| Compound | Symmetry | Functional | Result |
|---|---|---|---|
| V5W6Mo | Immm | r2SCAN | reflectivity (450 nm) 56 %; reflectivity (550 nm) 56 %; reflectivity (633 nm) 57 %; reflectivity (650 nm) 57 % |
| TaCoGa2 | P4/mmm | r2SCAN | n(Ga 4p) per atom summed over filled states 2.3; normalized first moment of the occupied Ga 4p projected density of states about E_F -4.32 eV |
| SrAgGa2Si | Imm2 | r2SCAN | electric field gradient (EFG) V_zz at strontium nuclei 1.88 ×10²¹ V/m²; Sr quadrupolar asymmetry parameter η_Q 0.10; unsigned quadrupole coupling constant (QCC) of Sr 13.9 MHz; highest-frequency Sr NQR line 2.31 MHz; electric field gradient (EFG) V_zz at silver nuclei -6.28 ×10²¹ V/m²; Ag quadrupolar asymmetry parameter η_Q 0.71 |
| Ga2Si2O7 | P2_1/c | GW (G0W0@r2SCAN) | calculated bandgap energy 7.10 eV |